Simulation summary

According to r²SCAN, La2SbS5Br [Pnma] has a density ρ of 4.77 g/cm3, a ΔE vs. competing phases of -5 meV/atom and an E_coh per atom of 4.58 eV atom⁻¹.
At the r²SCAN+rVV10 level, Y4NiMn3O12 [P-1] shows a V/N of 11 A^3/atom.
At the r²SCAN level, NaCaScO3 [C2/m] shows a B0 of 123 GPa.
At the GGA-PBE level, Zr2Os2Si [C2/c] shows a V/N of 18 A^3/atom.